First-principles data

The reaction O-H* + Hf(NMe2)4 → O-Hf(NMe2)3* + HNMe2 (Hf(NMe2)4 = tetrakis(dimethylamido)hafnium) at a full inhibitor layer of hexamethyldisilazane (bound by SiMe3(NHSiMe3) + H* → SiC3H9* + SiC3H11N; 2.5 per nm²), less one molecule per cell, on a-HfO2 slab with 6.7 surface OH per nm² (1.19 nm² surface unit cell, gas-phase pressure of 10 Pa) was studied in transition-state theory on rev-vdW-DF2//r²SCAN+rVV10 (remark: not checked against measurements; from a constrained structure, not a true saddle; one patch of a glass that a learned potential made; the top may be a constrained point on the way into the layer; with estimated vibrations), where its E_a(from adsorbed state, 250 °C) in the Arrhenius rate law equals 0.35 eV, its log k (base 10, k in s⁻¹) for the surface reaction from the adsorbed state at 250 °C equals 8.7 and its log10 of the reactive sticking coefficient at 250 °C equals -4.3.